DFT results

With r2SCAN+rVV10, we obtain for C11H16BNO4 [#4] a mean Bader basin volume (C) of 9.9 Å³, a mean Bader basin volume (H) of 5.4 Å³, a mean Bader basin volume (B) of 2.0 Å³, a mean Bader basin volume (O) of 17.9 Å³ and a mean Bader basin volume (N) of 10.8 Å³.